## SrNb2O6 [P21/c], at 300 K
r²SCAN results
lattice thermal conductivity: 4.1 W/(m K)
isotopically pure lattice thermal conductivity: 4.1 W/(m K)
lattice thermal conductivity in 100 nm grains: 3.2 W/(m K)
lattice thermal diffusivity: 1.7 mm²/s
isochoric heat capacity: 2.40 MJ/(m³ K)
heat capacity weighted anharmonic linewidth percent of frequency: 2.2

## As2Se2Te [No. 12]
r²SCAN+rVV10 results
mean on site force constant (As): 104 N/m
mean on site force constant (Te): 93 N/m
mean on site force constant (Se): 90 N/m